Computed values

Formula  Space group  Case  Functional  Remark  Result
BaZrN$_2$  P4/nmm  Zr$_\text{i}$  r²SCAN with HSE06 band edges  further charges may be stable  (0/+) thermodynamic transition level above the valence band edge 2.06 eV
Na3Cd2AsO6  C2/m  V on Cd's site  r²SCAN with HSE06 band edges  -  (2+/3+) thermodynamic transition level above the valence band edge 0.64 eV
Ag$_3$Sn$_2$Ge$_3$P$_6$  I$\bar{4}$3m  S$_\text{P}$  hybrid DFT (HSE06)  further charges may be stable  (-/+) thermodynamic transition level above the valence band edge 0.45 eV; (-/+) thermodynamic transition level below the conduction band edge 0.06 eV
BiInSe3  R3m  Se on Bi's site  hybrid DFT (HSE06)  -  (-/+) thermodynamic transition level above the valence band edge 0.51 eV; (-/+) thermodynamic transition level below the conduction band edge 0.71 eV; (3-/-) thermodynamic transition level above the valence band edge 0.91 eV; (3-/-) thermodynamic transition level below the conduction band edge 0.31 eV
HP-clinoenstatite MgSiO$_3$  -  Co$_\text{Mg}$, Wyck. 4e, frac. coords [0, 0.1, 0.25]  r²SCAN with HSE06 band edges  -  (+/2+) thermodynamic transition level above the valence band edge 0.11 eV
Sb$_2$Se$_3$  C2/m  Fe$_\text{Sb}$, Wyckoff 4i, at 0.3 0 0.86 in direct coordinates  hybrid DFT (HSE06)  -  (-/0) thermodynamic transition level above the valence band edge 0.01 eV; (-/0) thermodynamic transition level below the conduction band edge 0.82 eV
Mg$_3$V$_2$O$_8$  R$\bar{3}$m  Va$_\text{O}$, Wyckoff site 18h, x = 0.15, y = 0.85, z = 0.58  hybrid DFT (HSE06)  further charges may be stable  (+/2+) thermodynamic transition level above the valence band edge 2.11 eV; (+/2+) thermodynamic transition level below the conduction band edge 2.86 eV; (0/+) thermodynamic transition level below the conduction band edge 1.53 eV
MgNb$_2$O$_6$  Pbcn  Ti$_\text{Nb}$  r²SCAN with HSE06 band edges  -  (-/+) thermodynamic transition level above the valence band edge 1.31 eV; (-/+) thermodynamic transition level below the conduction band edge 3.89 eV
Sc2TeO6  P42/mnm  Te vacancy  hybrid DFT (HSE06)  -  (2+/3+) thermodynamic transition level above the valence band edge 1.14 eV; (2+/3+) thermodynamic transition level below the conduction band edge 3.21 eV; (+/2+) thermodynamic transition level above the valence band edge 1.40 eV; (+/2+) thermodynamic transition level below the conduction band edge 2.95 eV
B-Ta$_2$O$_5$  C2/c  Ge$_\text{Ta}$  hybrid DFT (HSE06)  -  (0/+) thermodynamic transition level above the valence band edge 0.82 eV; (0/+) thermodynamic transition level below the conduction band edge 3.89 eV; (-/0) thermodynamic transition level above the valence band edge 1.05 eV; (-/0) thermodynamic transition level below the conduction band edge 3.65 eV
YCuOSe  P4/nmm  vanadium incorporated on the copper sublattice  r²SCAN with HSE06 band edges  -  (+/2+) thermodynamic transition level above the valence band edge 0.73 eV; (+/2+) thermodynamic transition level below the conduction band edge 1.70 eV
CdInAsS  R3m  Va$_\text{Cd}$  DD-RSH-CAM  further charges may be stable  (2-/-) thermodynamic transition level above the valence band edge 0.56 eV; (2-/-) thermodynamic transition level below the conduction band edge 0.53 eV